{"compound": "Ti10SiSb5", "space_group": "I422", "method": "PBEsol, quasi-harmonic to first order", "mean linear thermal expansivity at 300 K calculated with the PBEsol functional [ppm/°C]": 9.9, "linear thermal expansivity α averaged from 300 K to 1000 K using the PBEsol functional [ppm/°C]": 10.6, "average Grüneisen parameter at 300 K (PBEsol)": 1.66, "PBEsol thermal pressure coefficient at 300 K [MPa/K]": 3.72}